Crystal & Symmetry & System & Theory & Remark & Result \\
\hline
monoclinic Nb₂W₂Se₅Te₃ & Pm, no. 6 & - & LDA & - & mean density of states in a window of roughly ±0.4 eV centred on EF 0.413 states/eV per atom \\
monoclinic Co₂NiNb₂O₈ & C2/c, no. 15 & - & PBE+U & - & largest local magnetic moment (spin contribution) 2.700 Bohr magnetons \\
monoclinic LaAlTa₂S₈ & Cm, no. 8 & - & PBE & - & cell length a 18.32 angstrom; b-axis length 4.783 angstrom; lattice constant c 6.670 angstrom; density ρ 4.494 g/cm^3; average distance from each atom to its closest neighbor 2.342 angstrom; conventional-cell β 97.48 deg \\
hexagonal ordered Ta₀.₅Nb₀.₅N & P6̄m2, no. 187 & P6̄m2 chemical order, 62% hetero-pairs & rev-vdW-DF2 & doubtful: it includes the strain energy of another functional's geometry & ΔHf -1.36 eV atom⁻¹ \\